We ran ωB97M-V//r2SCAN+rVV10 on the ligand transfer F* + SiHCl(CH3)2 → Cl* + SiHF(CH3)2, which hands Cl to a top In atom (originally bonded to 3 O and 3 F) on F-terminated bixbyite In₂O₃(111) (3.4 F nm⁻²) (1.78 nm² supercell) (remark: r2SCAN+rVV10 missed its lab check on barriers; the reagent may bind far more strongly at the surface's O) and found that its activation barrier (from the adsorbed state) is 0.80 eV and its overall barrier (largest rise from any state to a later one, desorption included) is 0.80 eV.